- Sn2Si4GeC (Pm, #6): WC density of states within about 0.2 eV of the Fermi energy 0.115 states/eV per atom
- YbMn2Sn2 (I4/mmm, #139), in the YbMn2Ge2 lattice: DFT-PBEsol (remark: 4f moments left out) density of states within about 0.2 eV of the Fermi energy 0.613 states/eV per atom, near-EF spin polarization -16.02 %, maximum spin magnetic moment on a single atom 1.978 Bohr magnetons
- FeCoPd2 (P3m1, #156): DFT-PBEsol density of states within about 0.2 eV of the Fermi energy 1.171 states/eV per atom, average Fermi velocity 2.595 10⁵ m/s, near-EF spin polarization -63.31 %, maximum spin magnetic moment on a single atom 2.740 Bohr magnetons
- Pd8SeS (P-4): LAK density of states within about 0.2 eV of the Fermi energy 0.477 states/eV per atom
- Ta (Im-3m): DFT-r2SCAN density of states within about 0.2 eV of the Fermi energy 1.278 states/eV per atom, average Fermi velocity 6.135 10⁵ m/s
- ScTaZr6 (P-6m2, #187): DFT-r2SCAN density of states within about 0.2 eV of the Fermi energy 0.865 states/eV per atom
- RuBi2 (Fm-3m, #225): vdW-DF3-opt1 density of states within about 0.2 eV of the Fermi energy 0.717 states/eV per atom, average Fermi velocity 5.543 10⁵ m/s, relative energy vs. the C2/m polymorph 113.3 meV per atom
- Ta6PdPt (Pm-3, #200), ε_[111] = -0.8%, uniaxial: DFT-r2SCAN density of states within about 0.2 eV of the Fermi energy 1.002 states/eV per atom, strain energy per atom 0.751 meV per atom, uniaxial stress (tension positive) -1.732 GPa